Calculated properties

When monoclinic ordered Hf$_{0.5}$Ti$_{0.5}$Si$_3$O$_8$ in C2, no. 5 is calculated with DFT-r2SCAN (remark: doubtful: it includes the strain energy of another functional's geometry), the energy relative to the composition-weighted average of TiSi$_3$O$_8$ and HfSi$_3$O$_8$ in their C2 forms is -0.844 meV atom⁻¹.